First-principles data

As measured, W2B (I4/mcm) has a = 5.564, c = 4.74 Å (γ, tetragonal) and a density of 17.13 g/cm³ (X-ray density).
Task: estimate the DFT (r2SCAN) result for W2B (ditungsten boride) (I4/mcm).
Answer: lattice constant a 5.562 Å, c-axis length 4.757 Å, theoretical density 17.09 g/cc, ⟨dNN⟩ 2.381 Å, shortest center-to-vertex distance in the B coordination polyhedron 2.378 Å and d_max from B to its first coordination shell 2.383 Å